First-principles data

r²SCAN gives Ba2P2Se6 (space group P21/c, No. 14) an electronic permittivity of 5.68.

r²SCAN predicts that Sr2DyNbO6 (space group P21/c) has an electronic permittivity of 4.25, a lowest optical vibration at Γ of 85 cm⁻¹, a highest vibration at Γ, with the longitudinal shift of 785 cm⁻¹ and a mean frequency of the polar vibrations of 159 cm⁻¹.